Computed values

| Formula | Space group | Functional | Remark | Hole mass (harmonic mean over directions) [m_e] |
|---|---|---|---|---|
| Cd₂MnI₆ | P3̄1m, no. 162 | rVV10 | doubtful | 0.759 |